DFT results

We ran r2SCAN+rVV10 on the band of the skeletal bend at CH bonded to two C (the lower in wavenumber of 2 such; one mode per cell) at the reacting site after the step Si-H* + CoCp2 → Si-C5H5* + CoH(C5H5) on H-saturated Si(100)-2×1 (two H per dimer, one on each Si) (1.2 nm² cell) (remark: the product may have lower forms) and found that its contribution of the assigned motion to the band is 77 %.

We ran r2SCAN+rVV10 on the band of the skeletal bend at N bonded to two C, Ru and Ta (mixed with the skeletal bend at Ta bonded to four N and three Ru; the lower in wavenumber of 2 such; 3 modes per cell) at the reacting site after the step Ta(NMe2)5 → Ta(NMe2)4* + NMe2* on bare Ru(0001) (1.0 nm² cell) (remark: the product may have lower forms) and found that its contribution of the assigned motion to the band is 43 %.

When the band of the rock of CH3 bonded to Si (the 2nd highest in wavenumber of 3 such; 3 modes per cell) at the reacting site after the step SiMe3(NMe2) → SiMe3* + NMe2* on clean β-Si3N4(0001) slab (1.5 nm² cell) is calculated with r2SCAN+rVV10 (remark: the product may have lower forms), the contribution of the assigned motion to the band is 48 %.

When the band of the rock of CH3 bonded to C (mixed with the skeletal bend at N bonded to two C and Hf; Hf-N stretch of N bonded to two C and Hf; the 6th highest in wavenumber of 7 such; one mode per cell) at the reacting site after the step O-H* + Hf(NEt2)4 → O-Hf(NEt2)3* + HNEt2 on hydroxylated α-cristobalite SiO2(101) (single silanols, 4.9 OH/nm²) (1.6 nm² cell) is calculated with r2SCAN+rVV10 (remark: the product may have lower forms), the contribution of the assigned motion to the band is 21 %.

When the band of the wag of NH2 bonded to two Hf (mixed with the Mo-O stretch of O bonded to Hf and Mo; one mode per cell) at the reacting site after the step N-H* + MoO2Cl2 → N-MoO2Cl* + HCl on aminated monoclinic HfO2(001), with 3.8 bridging NH2 and 3.8 bridging OH per nm² (1.1 nm² cell) is calculated with r2SCAN+rVV10 (remark: the product may have lower forms), the contribution of the assigned motion to the band is 42 %.